Calculated properties

With DFT-r2SCAN, we obtain for rhombohedral LiNbO<sub>3</sub> (lithium niobate) (R3c, rhombohedral) (LiNbO<sub>3</sub> prototype, [10-1-1] tensile loading, all other stresses zero) a transverse strain ε<sub>⊥</sub> orthogonal to [-12-10] and the load under an applied tensile strain of 1% of -0.3 %, a transverse strain ε<sub>⊥</sub> orthogonal to [-12-10] and the load under an applied tensile strain of 2.5% of -0.6 %, a transverse strain ε<sub>⊥</sub> orthogonal to [-12-10] and the load under an applied tensile strain of 5% of -1.2 %, a transverse strain ε<sub>⊥</sub> orthogonal to [-12-10] and the load under an applied tensile strain of 7.5% of -1.6 %, a transverse strain ε<sub>⊥</sub> orthogonal to [-12-10] and the load under an applied tensile strain of 8.8% of -1.8 % and a transverse strain ε<sub>⊥</sub> orthogonal to [-12-10] and the load under an applied tensile strain of 10% of -2.0 %.
Calculations on the reaction SiFI2* → SiI2* + F* on Ru/Si-terminated CsCl-type RuSi(110) with rev-vdW-DF2 (remark: not checked against measurements) yield an energy change of the surface reaction, each species adsorbed on its own of 1.12 eV.
With DFT-r2SCAN, we obtain for a N–N defect pair (N<sub>i</sub>–N<sub>i</sub>) in Si (silicon) (charge 0, C2h symmetry, atom: the other of the defect's two N, with 3 Si as neighbours) a highest local vibrational mode (LVM) frequency with only this atom allowed to move of 959 cm⁻¹, a ν̃_E (intermediate-stiffness axis, all other atoms fixed) of 656 cm⁻¹ and an Einstein wavenumber along the softest principal axis (all other atoms fixed) of 293 cm⁻¹.
With r2SCAN on r2SCAN+rVV10 geometries, we obtain for a C atom (in C2F3O2; bonded to 3 F and C) of the adsorbed product of the step OH* + CF3COOH → O2CCF3* + H2O on monoclinic HfO<sub>2</sub>(-111) hydroxylated to 2.3 bridged and 2.3 terminal OH groups/nm² (0.76 nm⁻² coverage) (remark: the product may have lower forms) a Bader atomic charge q(C) in the electronic ground state of 1.89 e, a q<sub>Bader</sub>(C) with the core hole (hole charge included) of 0.94 e and an adsorbate's uptake of Bader electrons in response to core ionisation (overstates the charge transfer) of 0.14.
Calculations on Co solutes at the symmetric Σ11 (113)[1-10] tilt boundary in fcc Ir (Ir-site substitution, solute areal density 2.72 nm⁻²) with r2SCAN + Landauer transport (remark: this method missed its lab check on pure metals' clean boundaries; the functionals differ widely on the added resistance; what a magnetic solute adds depends strongly on the functional; may not be converged) yield a spin-resolved specific resistance (spin up) of 0.828 fΩ m² and a spin-down RA product of 0.706 fΩ m².
Calculations on a H–vacancy defect pair (H<sub>i</sub>–V<sub>Ga</sub>) in GaN (gallium nitride) (charge +1, spin 3/2, about Cs symmetry, nucleus: Ga with 4 N at 1.93 to 1.95 Å, 1.94 Å from the atom with the most spin) with DFT-HSE06 (remark: a state with opposed spins is lower; the ground state is unsure; the isotropic part lacks core polarization) yield an isotropic hf interaction constant a of ⁶⁹Ga of -33.0 MHz and a b(⁶⁹Ga) (axial hf term, A∥ = a + 2b) of -0.22 MHz.
With DFT (LDA), we obtain for layered hexagonal (held flat) AlN with Ca on 25% of the cation sites and Si on 25% of the cation sites (stress-free, one quasi-random Al24Ca12Si12N48 cell) (remark: not checked against measurements) an a-axis lattice parameter of 3.403 Å and a c lattice parameter of 4.317 Å.
Calculations on an adlayer of PtCp on Pt(111) (slab area 1.29 × 10⁻¹⁴ cm² per cell) with RPBE//rev-vdW-DF2 (remark: not checked against measurements) yield a mean reaction energy per adsorbate for forming the adlayer from Pt(s), CH<sub>4</sub>(g) and H<sub>2</sub>(g), at 0.8 nm⁻² of 6.15 eV, a mean reaction energy per adsorbate for forming the adlayer from Pt(s), CH<sub>4</sub>(g) and H<sub>2</sub>(g), at 3.1 nm⁻² of 6.93 eV and a mean reaction energy per adsorbate for forming the adlayer from Pt(s), CH<sub>4</sub>(g) and H<sub>2</sub>(g), at 5.4 nm⁻² of 7.88 eV.
With r2SCAN+rVV10, we obtain for a rearranged form of amorphous Al2O3 with OH, after replacing 1.8 OH per nm² by F (1.11 nm² cell) (remark: from a provisional projection; one patch of a glass that a learned potential made) a mean ICOHP of the intact Al–O back bonds before modification, for surface Al bonded to 1 F of the added atoms of -5.83 eV and a ⟨ICOHP⟩ of intact Al–O backbonds, after modification, surface Al with 1 added F of -5.85 eV.
Calculations on an unsupported (110) nanosheet of 10 cation layers taken from cubic rock-salt MgO (Fm-3m) (clean surface) with r2SCAN+rVV10 (remark: not checked against measurements) yield an out-of-plane distance between metal-ion layers 1 and 2, numbered from each free surface and averaged over the two of 1.283 Å, an out-of-plane distance between metal-ion layers 2 and 3, numbered from each free surface and averaged over the two of 1.578 Å, an out-of-plane distance between metal-ion layers 3 and 4, numbered from each free surface and averaged over the two of 1.445 Å, an out-of-plane distance between metal-ion layers 4 and 5, numbered from each free surface and averaged over the two of 1.499 Å and an out-of-plane distance between metal-ion layers 5 and 6, numbered from each free surface and averaged over the two of 1.470 Å.
Calculations on gaseous GaMe3 with PBE0-D3(BJ) yield a dipole moment of the molecule, μ of 0.02 D, an energy of the highest occupied molecular orbital of -7.41 eV, a computed E<sub>gap</sub> (HOMO-LUMO) of 6.90 eV, an E<sub>ZPE</sub> of 279.1 kJ/mol, a S°(298 K) of 363 J/(mol K) and a harmonic ν̃ of the most intense IR band of 578 cm⁻¹.
Calculations on the etch step H(g) → H (on the site's neighbour Si), with none of the surface's bonds parted (the first reaction of H• near the Si-Si back bond of (*Si)2SiH2; once the site has reacted with 1 H2) on Si<sub>0.5</sub>Ge<sub>0.5</sub>(100)(2×1) with two H per dimer (one on each atom) (at a site with one Si that starts bonded to Si at 2.35, Si at 2.36, Si at 2.39 and Ge at 2.41 Å, 1.22 nm² cell) with r2SCAN+rVV10 (remark: not checked against measurements; one random arrangement of the alloy) yield an energy of the product state with respect to the non-interacting reactants of -0.80 eV.
With ωB97M-V/SMD//B3LYP-D4 with no outer waters, we obtain for Ti(OH)<sub>4</sub>(H<sub>2</sub>O)<sub>2</sub> + C<sub>2</sub>H<sub>5</sub>NO<sub>2</sub> = Ti(C<sub>2</sub>H<sub>4</sub>NO<sub>2</sub>)(OH)<sub>3</sub>(H<sub>2</sub>O) + 2 H<sub>2</sub>O (aqueous) (ligand, in any protonation state: acetohydroxamate) (remark: not checked against measurements, and ωB97M-V/SMD's mean absolute error on binding constants is 8.1 log units) a log K at 25 °C of 11.1 and a ΔG°_rxn(25 °C) of -63.3 kJ/mol.
Calculations on Ta(CH3)3Cl adsorbed on Al-terminated Al3Ta(110) with rev-vdW-DF2 yield a minimum Ta(ads)-Ta(surf) bond distance of 2.66 Å, a minimum adsorbate–surface Ta–Al distance of 2.77 Å, a minimum adsorbate–surface C–Al distance of 2.18 Å, a minimum adsorbate–surface Cl–Al distance of 2.46 Å, a longest Ta-C bond length in the adsorbate of 2.40 Å and a Ta-Cl bond length of the adsorbed species of 2.52 Å.
Calculations on a free-standing (001) slab, 0.64 nm thick, of tetragonal Al<sub>3</sub>Ti (titanium trialuminide) (I4/mmm, tetragonal) (D022 structure, 3 atomic layers, both faces Al-terminated) with RPBE on rescaled r2SCAN geometries (remark: not checked against measurements) yield an energy per atom relative to the bulk crystal at 0 K (excess atoms referenced to Al metal) of 0.352 eV atom⁻¹ and an excess energy per unit nominal surface area at 0 K with metallic aluminum as the reference for surplus atoms of 1.13 J/m^2.
With r2SCAN-D4//PBE0-D3(BJ), we obtain for the gas-phase reaction Te(tBu)2 → Te(tBu) + tBu (remark: spin-orbit coupling is treated only roughly) a bond strength as the dissociation enthalpy at T = 298 K of 164.0 kJ/mol.
With LAK + defect scattering theory, we obtain for a Sn-on-Ti substitution in orthorhombic TiSi<sub>2</sub> (titanium disilicide) (Fddd, orthorhombic) (a < b < c axis setting) (remark: not checked against measurements) a Δρ<sub>0</sub>,avg/c in the dilute limit of 34.8 μΩ cm per at.%.
With ωB97M-V//ωB97X-D3(BJ), we obtain for gaseous FeCpCl(CO)2 (name: dicarbonylchloro(cyclopentadienyl)iron) an E(cation, optimized) − E(cation, neutral geometry) of -0.33 eV and an energy of the relaxed anion relative to the anion at the neutral geometry of -0.66 eV.
Calculations on a Zn atom (bonded to 4 O at 1.94 to 1.98 Å) in amorphous InGaZnO_x (In/Ga/Zn molar ratio 1/2/1) (pristine, quenched model 4) with LAK on r2SCAN geometries (remark: such values missed their lab check; a learned potential made the glass) yield a zinc-67 quadrupolar coupling C_Q of 10.6 MHz.
With ωB97M(2)//PBE0-D3(BJ), we obtain for the gas-phase reaction TiCl4 + NH3 → TiCl3(NH2) + HCl (remark: not checked against measurements; the barrier from the reactants' complex may be much higher) an enthalpy of activation, ΔH‡, at T = 298 K for a single step, with separated reactants as the zero of enthalpy of 87.2 kJ/mol.
Calculations on an In atom (neighbours O at 2.07, 2.13, 2.19, 2.20 and 2.25 Å; H at 1.85 Å; nearest metal In at 3.13 Å; 1.85 Å from the defect) at interstitial H (charge -1; as H on metal; nearest metals In at 1.9 Å, Ga at 2.4 Å, In at 2.6 Å, Ga at 2.9 Å and In at 3.0 Å) in non-crystalline In-Ga oxide of metal composition In:Ga = 2:1 with HSE06 ΔSCF on r2SCAN geometries (remark: not checked against measurements; a learned potential made the glass; usually not the lowest form at this charge; without the cell's charged background, about 0.2 eV higher per unit of positive charge) yield an In 3d core-level shift (CLS) from the mean In binding energy in the pristine film of -0.72 eV.
With PBEsol on HSE06 geometries, we obtain for a La-on-Zr substitution in monoclinic HfZrO<sub>4</sub> (HZO) (Pc, monoclinic) (polar orthorhombic phase, Hf and Zr in alternate (001) planes, charge +2, spin 3/2, about C1 symmetry, nucleus: Hf with 7 O at 2.02 to 2.32 Å, 5.11 Å from the atom with the most spin) (remark: a lower, rearranged state exists; the ground state is unsure; the defect's images may have set the spin's place) a net spin within the atom's Voronoi cell of -0.007 electrons.
Calculations on a H-on-O substitution in cubic Cu<sub>2</sub>O (cuprous oxide) (Pn-3m, cubic) with DFT-r2SCAN yield a nearest-neighbour distance d<sub>NN</sub> of H (neighbour: Cu), charge +1 of 1.62 Å, a magnitude of the H displacement from its lattice site for defect charge +1 of 0.00 Å, a nearest-neighbour distance d<sub>NN</sub> of H (neighbour: Cu), charge 0 of 1.72 Å, a magnitude of the H displacement from its lattice site for defect charge 0 of 1.26 Å, a nearest-neighbour distance d<sub>NN</sub> of H (neighbour: Cu), charge -1 of 1.78 Å and a magnitude of the H displacement from its lattice site for defect charge -1 of 1.45 Å.
With scalar-relativistic MP2, we obtain for a free pair of neutral sulfur and silver atoms (lowest-energy electronic solution found, head-on encounter, energy as E<sub>CM</sub>) (remark: not checked against measurements) a closest-approach distance at 1000 eV of 0.556 Å and a closest-approach distance at 3000 eV of 0.3796 Å.